Computed values

At the LAK on r²SCAN geometries level, an O atom (bonded to 3 In; 3.38 Å from the defect) at an O vacancy (charge 0; the missing O was bonded to 3 In and 1 Ga; nearest metals In at 1.8 Å, In at 2.0 Å, Ga at 2.1 Å, In at 2.7 Å and Ga at 3.7 Å) in amorphous In-Ga-O with In:Ga = 3:1 (remark: such values missed their lab check; a learned potential made the glass; it may ionize in a larger cell) shows a quadrupole coupling C_Q of ¹⁷O of 4.05 MHz.
At the PBEsol ΔSCF on HSE06 geometries level, an O atom (bonded to 1 Si at 1.61 Å and 1 Hf at 1.99 Å with an angle of 133°; 3.3 Å from the defect's centre; 0.7 Å into the amorphous SiO2 from the interface) at interstitial H (charge -1; 2.3 Å into the amorphous SiO2 from the interface) in a stack of all-amorphous HfO2-on-SiO2 stack (remark: atoms' shifts narrowly missed their lab check; one small model of the interface; includes this model's interface dipole) shows a core-level O 1s binding-energy shift (relative to the mean line inside the amorphous HfO2 without the defect) of -0.36 eV, an initial-state part of the O 1s shift (relative to the mean line inside the amorphous HfO2 without the defect) of -1.09 eV and a final-state (screening) part of the O 1s shift (relative to the mean line inside the amorphous HfO2 without the defect) of 0.73 eV.
At the DD-RSH-CAM level, Ta on Al's site in GaAlSb2 (space group P-4m2) (an ordered alloy) shows a highest stable charge of 1 e and a lowest stable charge of 0.00 e.
According to ωB97M-V//r²SCAN+rVV10, the ligand transfer F* + HI → I* + HF, which hands I to a top Al atom (originally bonded to 5 F) on 5-fold site of α-AlF3(01-12) (surface unit cell of 1.92 nm²) (remark: r2SCAN+rVV10 missed its lab check on barriers; a lower path may exist; no saddle was found) has an activation barrier (from the adsorbed state) of 1.29 eV.
At the r²SCAN on HSE06 geometries level, interstitial Ir in α-Al2O3 (space group R-3c) (charge -2, spin 1/2, about C1 symmetry, nucleus: Al with 4 O at 1.78 to 1.92 Å and 1 Ir at 2.21 Å, 2.21 Å from the atom with the most spin) (remark: a lower, rearranged state exists; the isotropic part lacks core polarization) shows an isotropic ²⁷Al hyperfine coupling a of -13.0 MHz and an axial ²⁷Al hyperfine coupling b (A∥ = a + 2b) of 0.75 MHz.
At the r²SCAN+rVV10//rev-vdW-DF2 level, the reaction Ru(cymene)(tmm)* → Ru(cymene)* + tmm* on Ru(0001) precovered with 7.5 O per nm² (1.59 nm² cell, cymene: p-cymene, tmm: trimethylenemethane) (remark: the same calculation in rev-vdW-DF2 missed its lab check on clean surfaces' barriers; the clean surface's value is doubtful; only an estimate, as no saddle converged; it binds differently on the clean surface) shows an energy of the transition state less that on the clean surface, both relative to the gas of -0.76 eV.
According to r²SCAN+rVV10, the reaction O-H* + O-GeH3* → (O)2GeH2* + H2 (later ligand exchange; following O-H* + Ge2H6 → O-GeH3* + GeH4; the grafted Ge is bonded to one O of the surface; GeH3 = germyl) on a-SiO2 surface, OH coverage 4.1 nm⁻² (surface cell area 1.45 nm²) (remark: may be largely strain; one patch of a glass that a learned potential made) has a length of the new Ge-O bond in the product of 1.80 Å.
According to rev-vdW-DF2, the band of the skeletal bend at N bonded to two C and Mg (mixed with the Mg-N stretch of N bonded to two C and Mg; rock of CH3 bonded to N; one mode per cell) at the reacting site after the step SiMe3(NMe2) → SiMe3* + NMe2* on clean MgO(100) slab (1.4 nm² supercell) (remark: such values missed their lab check in r2SCAN+rVV10; the product may have lower forms) has a harmonic wavenumber of 482 cm-1.
According to DFT-HSE06, a regular Si atom (as a self-trapping site) near the interface of SiO2 on Si3N4 (0.8 Å into the amorphous SiO2 from interface 2, at a site bonded to 1 N + 3 O) (remark: one site in one model; this method missed its lab check) has an isotropic Si-29 hyperfine coupling of the atom with the most spin (charge state -1) of -1280.8 MHz.
At the HSEsol level, the Ga–Al complex (Ga_Ge–Al_Ge) in rutile GeO2 (space group P4_2/mnm, No. 136) (energetically preferred configuration in each charge state) (remark: the supercell may bias an open shell's anisotropy; not checked against measurements) shows a slope of the formation energy with tensile biaxial strain in the (001) plane (charge 0) of -69 meV/% and a slope of the formation energy with tensile strain under uniaxial stress along [100] (charge 0) of -18 meV/%.
At the harmonic transition-state theory on RPBE//rev-vdW-DF2 level, the reaction Mo(NH)(PF3)4* → Mo(PF3)4* + NH* on Mo/N-terminated β-Mo2N(001) (remark: further bonds break past the saddle) shows a log10 of the backward rate constant in s⁻¹ (300 °C, per site at unit coverages) of 2.8.
According to r²SCAN+rVV10, the band of the antisymmetric N-C stretch of CH3 bonded to N (mixed with the rock of CH3 bonded to N; one mode per cell) at the reacting site after the step SiMe3(NMe2) → SiMe3* + NMe2* on pristine Cu(100) (1.0 nm² supercell) (remark: such values missed their lab check in r2SCAN+rVV10; the product may have lower forms) has a harmonic wavenumber of 1132 cm-1.